Simulation summary

r²SCAN+rVV10 predicts that La2Ni2I (space group P-6m2) has an electrons per atom (filled shells, La 5d) of 2.3, a band centre from the Fermi level (filled shells, La 5d) of -2.34 eV, an electrons per atom (filled shells, La 4f) of 0.2, a band centre from the Fermi level (filled shells, La 4f) of -2.06 eV, an electrons per atom (filled shells, Ni 3d) of 8.8 and a band centre from the Fermi level (filled shells, Ni 3d) of -2.00 eV.

r²SCAN+rVV10 predicts that YSbSe3 (space group R-3) has an electrons per atom (filled shells, Y 4d) of 1.7, an electrons per atom (filled shells, Sb 5s) of 1.9, a band centre from the valence band top (filled shells, Sb 5s) of -8.49 eV, an electrons per atom (filled shells, Sb 5p) of 2.3, an electrons per atom (filled shells, Se 4p) of 4.6 and a band centre from the valence band top (filled shells, Se 4p) of -2.67 eV.

r²SCAN+rVV10 predicts that monoclinic C8H10Cl2N6Zn (space group C2/c) has an electrons per atom (filled shells, H 1s) of 0.6, a band centre from the valence band top (filled shells, H 1s) of -6.87 eV, an electrons per atom (filled shells, Cl 3p) of 5.7 and a band centre from the valence band top (filled shells, Cl 3p) of -2.14 eV.

r²SCAN+rVV10 predicts that C16H13BrN2O2 (space group P-1) has an electrons per atom (filled shells, N 2p) of 3.4, a band centre from the valence band top (filled shells, N 2p) of -4.37 eV, an electrons per atom (filled shells, Br 4p) of 5.0 and a band centre from the valence band top (filled shells, Br 4p) of -1.82 eV.

r2SCAN predicts that orthorhombic LaInGe (space group Cmcm) has an electrons per atom (filled shells, In 5p) of 1.8, a band centre from the Fermi level (filled shells, In 5p) of -2.96 eV, an electrons per atom (filled shells, Ge 4s) of 1.4, a band centre from the Fermi level (filled shells, Ge 4s) of -8.00 eV, an electrons per atom (filled shells, Ge 4p) of 2.8 and a band centre from the Fermi level (filled shells, Ge 4p) of -2.08 eV.

r²SCAN+rVV10 predicts that monoclinic Sr3InN (space group C2/m) has an electrons per atom (filled shells, In 5s) of 1.5, a band centre from the Fermi level (filled shells, In 5s) of -5.13 eV, an electrons per atom (filled shells, In 5p) of 2.9, a band centre from the Fermi level (filled shells, In 5p) of -1.09 eV, an electrons per atom (filled shells, N 2p) of 4.8 and a band centre from the Fermi level (filled shells, N 2p) of -1.77 eV.

r2SCAN predicts that trigonal LaZrSbO6 (space group P-31c) has an electrons per atom (filled shells, La 5d) of 1.0, a band centre from the valence band top (filled shells, La 5d) of -2.22 eV, an electrons per atom (filled shells, La 4f) of 0.2, a band centre from the valence band top (filled shells, La 4f) of -1.19 eV, an electrons per atom (filled shells, Zr 4d) of 1.7 and a band centre from the valence band top (filled shells, Zr 4d) of -2.58 eV.

r²SCAN+rVV10 predicts that monoclinic K2LaPaSe4 (space group P2/m) has an electrons per atom (filled shells, Pa 5f) of 1.9, a band centre from the Fermi level (filled shells, Pa 5f) of -0.83 eV, an electrons per atom (filled shells, Se 4p) of 4.7 and a band centre from the Fermi level (filled shells, Se 4p) of -3.79 eV.

r2SCAN predicts that orthorhombic Y2RhIrIn4 (space group Amm2) has an electrons per atom (filled shells, Y 4d) of 2.0, a band centre from the Fermi level (filled shells, Y 4d) of -2.50 eV, an electrons per atom (filled shells, Rh 4d) of 8.5, a band centre from the Fermi level (filled shells, Rh 4d) of -2.31 eV, an electrons per atom (filled shells, Ir 5d) of 8.2 and a band centre from the Fermi level (filled shells, Ir 5d) of -2.43 eV.

r2SCAN gives AgAu5Al2 (space group Immm) an electrons per atom (filled shells, Ag 4d) of 9.8, a band centre from the Fermi level (filled shells, Ag 4d) of -4.65 eV, an electrons per atom (filled shells, Au 5d) of 9.7, a band centre from the Fermi level (filled shells, Au 5d) of -5.10 eV, an electrons per atom (filled shells, Al 3p) of 2.4 and a band centre from the Fermi level (filled shells, Al 3p) of -4.43 eV.

r²SCAN+rVV10 gives triclinic Li2Mg[B6O7(OH)6]2·2H2O (space group P-1) an electrons per atom (filled shells, H 1s) of 0.4, a band centre from the valence band top (filled shells, H 1s) of -6.01 eV, an electrons per atom (filled shells, B 2p) of 1.1, a band centre from the valence band top (filled shells, B 2p) of -4.91 eV, an electrons per atom (filled shells, O 2p) of 5.0 and a band centre from the valence band top (filled shells, O 2p) of -2.99 eV.

r2SCAN gives orthorhombic Au4Zn8Ga (space group Pmm2) an electrons per atom (filled shells, Au 5d) of 9.7, a band centre from the Fermi level (filled shells, Au 5d) of -5.13 eV, an electrons per atom (filled shells, Zn 3d) of 10, a band centre from the Fermi level (filled shells, Zn 3d) of -7.75 eV, an electrons per atom (filled shells, Ga 4s) of 1.4 and a band centre from the Fermi level (filled shells, Ga 4s) of -6.59 eV.